formula  symmetry  case  theory  result
ordered TiSi0.5Ge0.5  Pmmm  +1.5% shear strain between [001] and [100]  LAK  density of states within about 0.2 eV of the Fermi level 0.517 states/eV per atom; mean Fermi velocity 4.023 10⁵ m/s; energy relative to the unstrained cell 0.752 meV/atom; shear stress 1.029 GPa
Ag8Li  P-3m1  -  HSE06 hybrid DFT  density of states within about 0.2 eV of the Fermi level 0.236 states/eV per atom